Computed values

Compound  Case  Theory  Remark  Result
an isolated pair of neutral Zn and Cs atoms  lowest electronic state found, positive if the Cs end is positive  scalar-relativistic r2SCAN  -  dipole moment μ at an interatomic distance of 1.3 Å 5.87 D; dipole moment μ at an interatomic distance of 1.4 Å 6.23 D; dipole moment μ at an interatomic distance of 1.5 Å 6.50 D; dipole moment μ at an interatomic distance of 1.6 Å 6.69 D; dipole moment μ at an interatomic distance of 1.8 Å 6.92 D; dipole moment μ at an interatomic distance of 2 Å 7.04 D
aqueous oxidation of the Si-H bond of Si(SiH3)(CH3)(OH)-H (a cluster model of silicon with carbon) by HO2⁻  reactants plus 3 explicit H2O, etchant conc. 1 M, multistep oxidative route  PBE0-D3(BJ)/SMD//B3LYP-D4  this method missed its lab check  Gibbs free energy barrier at 25 °C (largest rise from the reactants or any preceding minimum) 59.5 kJ/mol; common logarithm of the transition-state theory (TST) rate per bond per second in 1 molar etchant at 25 °C 2.4
reaction Ti(N(CH3)2)2Cl2* → Ti(N(CH3)2)2Cl* + Cl* on Al-terminated γ-TiAl(110)  -  rev-vdW-DF2  this method puts whole depositions too far uphill  ΔE of reaction with adsorbates at infinite separation 0.26 eV
outward O diffusion at TaSi2(10-12) (Si-terminated)  1.0 O atoms/nm², from the lowest-energy site at a depth of 2.15–4.3 Å to the lowest-energy site within 2.15 Å below the surface  rev-vdW-DF2  not checked against measurements  overall activation energy (no ZPE) 0.08 eV; zero-point energy (ZPE) contribution to the activation barrier -0.01 eV; prefactor of the rate constant at 300 °C 5.7e+12 s⁻¹
Mo + Rh system (two neutral atoms in free space)  lowest potential curve found, separated-atom asymptote set to zero  scalar-relativistic ωB97M-V  not checked against measurements  V(r = 1.3 Å) 38.25 eV; V(r = 1.4 Å) 21.43 eV; V(r = 1.5 Å) 11.27 eV; V(r = 1.6 Å) 5.294 eV; V(r = 1.8 Å) -0.003 eV; V(r = 2 Å) -1.559 eV
antipolar orthorhombic (Pbca) ZrO2 with Gd on 6.25% of the cation sites and compensating vacancies on 1.56% of the O sites  clamped to the polar phase's (111) plane at -2% biaxial strain, in its own lowest orientation, one quasi-random Zr30Gd2O63 cell  r2SCAN+rVV10  not checked against measurements  shortest pseudocubic lattice parameter 5.021 angstrom; intermediate pseudo-cubic cell parameter 5.082 angstrom; longest cell edge in the pseudocubic setting 5.236 angstrom
Co + Kr system (two neutral atoms in free space)  lowest-lying electronic state obtained  scalar-relativistic r2SCAN  -  highest occupied molecular orbital energy at a separation of 2 Å -3.83 eV; highest occupied molecular orbital energy at a separation of 2.2 Å -4.06 eV; highest occupied molecular orbital energy at a separation of 2.4 Å -4.00 eV; highest occupied molecular orbital energy at a separation of 2.6 Å -3.94 eV; highest occupied molecular orbital energy at a separation of 2.8 Å -3.95 eV
O vacancy near the interface of HfO2/SiO2 on the Si(001) substrate  3.5 Å deep in amorphous HfO2 from its first interface with SiO2, interface 2, site bonded to 3 Hf  HSE06  one site in one model; this method missed its lab check  isotropic 177Hf hyperfine parameter at the most spin-polarized atom in charge state +1 126.3 MHz
Si-O hydrolysis aided by F⁻ (aqueous, SiO2 modeled as the cluster Si(OH)F2-OSiH3)  microsolvated by 3 extra waters, 1 mol/L etchant, associative route  r2SCAN-D4/SMD//B3LYP-D4  this method missed its lab check  G(reactant complex) − G(separated reactants) at 25 °C 2.8 kJ/mol; ΔG_TS1 referenced to the separate reactants (Si–O bond making and H transfer, T = 25 °C) 34.0 kJ/mol; Gibbs free energy of the intermediate (adduct) relative to the separated reactants at 25 °C -1.4 kJ/mol; G_rel of transition state 2 (H transfer and Si–O bond rupture, 25 °C, zero at the isolated reactants) 25.3 kJ/mol; ΔG of the product complex vs. separated reactants (25 °C) -5.5 kJ/mol
cyclo[C(CHCH)CHCHCHCH]* + O* → cyclo[C(CCH)CHCHCHCH]* + OH* on Mo(110)  -  RPBE//rev-vdW-DF2  not checked against measurements  ΔE of reaction with adsorbates at infinite separation 0.73 eV
gaseous CuCl(OH2)  name: aquachlorocopper  CCSD(T)//ωB97X-D3(BJ)  not checked against measurements  adiabatic ionization energy 9.27 eV; EA_v 0.53 eV; adiabatic electron affinity for forming the anion as weakly bound fragments 0.46 eV; vertical electron detachment energy of the weakly bound anionic fragment complex 1.88 eV
Cr + Hf system (two neutral atoms in free space)  lowest potential curve found, separated-atom asymptote set to zero  scalar-relativistic LDA  not checked against measurements  V(r = 0.7 Å) 632.1 eV; V(r = 0.8 Å) 352.3 eV; V(r = 0.9 Å) 199.9 eV
extra N atom at an interstitial site in a stack of monoclinic HfO2(010) between Pt(111) electrodes  1.2 Å from the outermost atomic plane of the electrode at interface 1, 9.4×10¹³ cm⁻²  HSE06  one site in one model; its own relaxation would lower it; run without spin; not checked against measurements  E_f at the electrode's EF (N2 molecule reference) 0.37 eV
Ti(NH3)F(ads) → Ti(NH2)F(ads) + H(ads) on TiN(100) with mixed N/Ti termination  -  r2SCAN+rVV10//rev-vdW-DF2  the same calculation in rev-vdW-DF2 missed its lab check  activation energy from the adsorbed reactant 0.41 eV
amorphous Al2O3 surface bearing 7.2 OH groups per nm²  reaction FC6H4NH2* → FC6H4NH2 at a full inhibitor layer of FC6H4NH2 (bound by FC6H4NH2 + OH* → C6H5NF* + H2O; 3.6 per nm²), 1.11 nm² surface unit cell  r2SCAN+rVV10  this method missed its lab check on layers' densities and losses; one patch of a glass that a learned potential made; the slab has a lower form  reaction energy ΔE, products fully separated 1.44 eV
amorphous HfO2 bearing 6.7 OH groups per square nanometer  F atom (bonded to C; one of 5 alike) of intact adsorbed hexafluoroacetylacetone (enol), at a coverage of 0.84/nm²  PBEsol ΔSCF on r2SCAN+rVV10 geometries  not checked against measurements; one small patch, and a learned potential made the glass; at best metastable, as a reacted form is lower; a bond of the surface opens  F 1s core-electron binding energy (CEBE) shift referenced to an isolated Hhfac molecule (F attached to C, 1.34 Å from the adjacent heavy atom) -1.61 eV